First-principles data

crystal, space group, case, functional, remark, result, lab value
CoCu2Al8, C2/m, -, SevenNet-l3i5 (machine-learned potential), -, min. optical phonon freq. at Γ (imag. as negative) 80.57 cm-1, -
NiAg₂Ba₂O₂Se₂, "I4/mmm, No. 139", "As_{Se}, 1 out of 8", PBEsol, doubtful: it relaxed to a cell whose proportions differ from the given one's by over 8%, substitution energy E_sub 1.47 eV, -
(100) ZnCdSe₂ surface, "Pmn2₁, No. 31", thickness t = 8.2 Å, r2SCAN, -, IP 6.11 eV, -
(112̄0) CrZnLa₂O₆ surface, "R3̄, No. 148", thickness t = 8.3 Å, r2SCAN, -, conduction band minimum below the vacuum level 4.71 eV, -
Ag₃Au₂, -, "(0001) slab, ~12 Å thick ({111} of the parent cubic lattice), outermost Ag replaced by Li", HSE06, doubtful, WF 3.74 eV, -
CaP₂N₄, "Cc, No. 9", "Mo_{P} (site 2 of 2), 1 out of 8", PBEsol, -, theoretical ε(lowest unoccupied) − ε(highest occupied) 0.145 eV, -
CaPd3S4, Pm-3n, -, LDA, -, theoretical ε(lowest unoccupied) − ε(highest occupied) 0.000 eV, -
(010) MoNb₃Ta surface, "P1̄, No. 2", thickness t = 10.3 Å, PBEsol, -, mean density of states in a window of roughly ±0.2 eV centred on E_F 1.053 states/eV per atom, -
Ga5AlP4As2, Cm, -, PET-OMat-S (machine-learned potential), -, B_0 71 GPa, -
Cu₃NiCo₃, "R3m, No. 160", "Mn_{Co} (site 3 of 3), 8.33% Mn-doped", r2SCAN, -, mean density of states in a window of roughly ±0.4 eV centred on E_F 0.726 states/eV per atom; spin polarization near the Fermi level -58.74 %; total magnetization of the cell 25.39 μ_B; largest local spin magnetic moment μ_spin 3.471 μ_B, -
(101̄0) WTaGe surface, "P6̄2m, No. 189", thickness t = 6.1 Å, PBEsol, -, surface formation energy 2.62 J/m^2, -
(001) body-centered cubic tantalum surface, -, thickness t = 4.9 Å, r2SCAN, -, avg. NN distance r_NN 2.738 Å; height difference between the highest and lowest nuclei in the film 2.854 Å; minimum nearest-neighbour distance 2.738 Å, -
Ti2Rh9Zn, P4/mmm, "neutral Rh-on-Ti antisite, 48-atom cell, from the pure elements", optPBE-vdW, doubtful: it includes the strain energy of another functional's geometry, defect formation energy 2.48 eV, -
Ga₂HgS₂Se₂, "P1, No. 1", "neutral V_{Ga} (site 1 of 2), 35-atom host supercell, chemical potentials taken from the elemental phases", HSE06, -, defect formation energy 4.80 eV, -
Ti2SbS, R3m, -, HSE06, -, mean density of states in a window of roughly ±0.4 eV centred on E_F 0.502 states/eV per atom, -
(100) RhCaSi surface, "P4/nmm, No. 129", thickness t = 6.1 Å, mBEEF, doubtful, mean density of states in a window of roughly ±0.2 eV centred on E_F 0.634 states/eV per atom, -
SnFeLaSrO₆, "Pc, No. 7", -, r2SCAN, not the ground state, largest local spin magnetic moment μ_spin 4.056 μ_B, -
Au2SnBi, P-6m2, -, r2SCAN, -, length of lattice vector a 4.491 Å; unit cell dimension c 5.616 Å, -
Pd₂La₂Mg, "P4/mbm, No. 127", -, SCAN+rVV10, -, mean density of states in a window of roughly ±0.4 eV centred on E_F 0.662 states/eV per atom, -
SrBa₃, -, "(001) slab, ~14 Å thick ({110} of the parent cubic lattice), outermost Ba replaced by Hg", HSE06, doubtful: this k-mesh is coarse for a metal, WF 2.61 eV, -
BaCuSeF, P4/nmm, "(100) surface, 4.2 Å film", HISS+SOC, -, theoretical E_gap 2.31 eV, "BaCuSeF (P4/nmm): band gap 3.0 eV (298 K, bulk, undoped)"
In₂PAs, "Pmm2, No. 25", "neutral V_{In} (site 3 of 5), periodic cell with 32 atoms", PBEsol, doubtful: two programs disagree under PBEsol, total magnetization of the cell 0.451 μ_B, -
HfIn₂Se₃, "P2₁/m, No. 11", -, rVV10, -, length of lattice vector a 8.193 Å; unit cell dimension b 3.915 Å; unit cell dimension c 10.70 Å, -
CsCl-type CoSi, Pm-3m, "Re substituting for Co, 1 in 16", MACE-MPA-0 (machine-learned potential), -, substitution energy E_sub 0.83 eV, -
Ga₇Cu₅Sc, "C2, No. 5", "neutral Cᵢ, periodic cell with 26 atoms", HSE06, -, mean density of states in a window of roughly ±0.4 eV centred on E_F 0.215 states/eV per atom, -
Mg3Pb12Te2S10Se3, Cm, middle pair, HSE06, -, length of lattice vector a 7.355 Å; unit cell dimension b 12.52 Å; unit cell dimension c 17.66 Å; d_min(Te–Te) 7.099 Å, -
(112̄0) Al₄Cu₂Ti surface, "R3m, No. 160", thickness t = 7.0 Å, rev-vdW-DF2, -, WF 3.98 eV, -
Mn₄YBaP₄, "P4/mmm, No. 123", "neutral V_{Mn}, 40-atom host supercell, chemical potentials taken from the elemental phases", MACE-MPA-0 (machine-learned potential), -, defect formation energy 1.46 eV, -
Au5Zn2Al2, C2/m, "(001) surface, 10.4 Å film", r2SCAN, -, mean density of states in a window of roughly ±0.2 eV centred on E_F 0.240 states/eV per atom, -
Ge₈S₃Se₃Te₂, "Cm, No. 8", "Al_{Ge} (site 2 of 6), 1 out of 16", rVV10, -, total magnetization of the cell 1 μ_B; largest local spin magnetic moment μ_spin 0.221 μ_B, -
AlB2As3, I-4m2, "(100) surface, 3.5 Å film", TASK, -, IP 4.75 eV, -
(100) BeCsF₃ surface, "P2₁2₁2₁, No. 19", thickness t = 4.8 Å, sX-LDA, -, conduction band minimum below the vacuum level 0.79 eV, -